vdW-DF-cx gives TiNBr (R-3m) (-3% strain applied along the [11-20] axis) a total energy per atom referenced to zero strain of 6.757 meV/atom and a tension-positive uniaxial stress of -4.514 GPa.
r²SCAN gives NiRh2 (I4/mmm) a DOS near EF (about ±0.2 eV) of 1.541 states/eV per atom, a mean Fermi velocity ⟨vF⟩ of 3.766 10⁵ m/s, a Drude plasma energy ħω_p averaged over directions of 7.935 eV, an in-plane Drude plasma frequency of 7.895 eV, an ωp ∥ c of 8.014 eV and a product of resistivity and electron mean free path, averaged over directions of 3.794 10⁻¹⁶ Ω m².